First-principles data

| formula | space group | case | method | S (600 K, doping 1e+18 cm⁻³) [μV/K] | S (600 K, doping 1e+19 cm⁻³) [μV/K] | S (600 K, doping 1e+20 cm⁻³) [μV/K] |
|---|---|---|---|---|---|---|
| berlinite (aluminum phosphate) | P3_121 | electrons | r2SCAN+SOC | -496 | -301 | -127 |